Calculated properties

Crystal & Case & Functional & Lattice parameter a [Å] & Unit-cell parameter c [Å] & Average bond length at the dopant site (4 nearest neighbors) [Å] & Change in average atomic volume [%] \\
\hline
InN & substitutional Ga on the In site (GaIn), on 1 of 18 sublattice sites & PBE & 3.562 & 5.762 & 2.013 & -1.647 \\